r2SCAN meta-GGA gives In3GaAs4 (I4/mmm) (at 1.5 GPa) a relative volume change of -1.918 %.

r2SCAN+D3(BJ) gives tetradymite-type Bi2Te2Se (+0.75% uniaxial strain along [1-100]) a ΔE vs. the undeformed cell of 0.334 meV atom⁻¹ and a σ (uniaxial, tension positive) of 0.434 GPa.